Computed values

crystal & space group & case & method & remark & density of states within about 0.2 eV of the Fermi energy [states/eV per atom] \\
\hline
HfNbSn & #139 & (100) face, 6.0 Å slab & DFT-PBEsol & - & 1.257 \\
SrTl3 & - & (111) film, ca. 8 Å thick & PBEsol+SOC & doubtful: the k-mesh, or the interpolation on it, may be too coarse & 0.662 \\
Sr5Ca & #123 & (101) face, 13.2 Å slab & DFT-PBEsol & - & 1.332 \\
Ti4WCo3 & P4/mmm & - & DFT-r2SCAN & - & 0.902 \\
HfZr2Ag & #123 & - & DFT-r2SCAN & - & 0.727 \\
La4Zn3Ga & R-3m & (11-20) surface, 10.4 Å film & DFT-r2SCAN & - & 0.860 \\
TaAl6 & #139 & (101) face, 8.4 Å slab & DFT-r2SCAN & - & 0.545 \\
RhNbSe2Te2 & #6 & sheet, 2-layer & HSE06+D3(BJ) & - & 0.083 \\
Y4HfN5 & I4/m & (110) surface, 16.0 Å film & r2SCAN+SOC & - & 0.234 \\
ZrNb2Mo2 & #63 & - & DFT (LDA) & - & 1.129 \\
CaCo2Si2N & #139 & (100) face, 5.5 Å slab & DFT-PBEsol & - & 0.726 \\
HfZrGa2 & I41md & (110) surface, 5.4 Å film & DFT-r2SCAN & - & 0.780 \\
V5Ir4Pt & #123 & (101) face, 10.7 Å slab & DFT-HSE06 & - & 0.510 \\
Ba9Ga4 & #87 & (001) face, 8.4 Å slab & HISS & - & 0.818 \\
La3ZnIn2 & #164 & (11-20) face, 8.1 Å slab & r2SCAN+SOC & - & 1.018 \\
Ag2GaAl6 & #12 & (100) face, 16.9 Å slab & r2SCAN-L & - & 0.444 \\